initially clean asymmetric-dimer Ge(100)-p(2×2) with F added to a coverage of 12.5 × 10¹⁴ atoms/cm², recoil ejection of F from the surface, 5.395 eV primary knock-on atom F in the topmost position, 1 F–Ge bond to the slab, directed along the normal toward vacuum, 1.28 nm² cell, 0 K, one simulation | r2SCAN molecular dynamics | normal component of the F kinetic energy after 7.74 fs: 3.69 eV | normal component of the F kinetic energy after 17.82 fs: 1.92 eV | normal component of the F kinetic energy after 31.9 fs: 1.02 eV | normal component of the F kinetic energy after 47.17 fs: 0.67 eV | normal component of the F kinetic energy after 70.05 fs: 0.45 eV